First-principles data

At the r²SCAN+rVV10 level, In(IO₃)₂(OH)·H₂O [P1̄] shows a stiffness matrix element C44 of 20.6 GPa, a stiffness matrix element C55 of 20.9 GPa, a stiffness matrix element C66 of 19.1 GPa, a stiffness matrix element C14 of 0.6 GPa, a stiffness matrix element C15 of -0.5 GPa and a stiffness matrix element C16 of 10.4 GPa.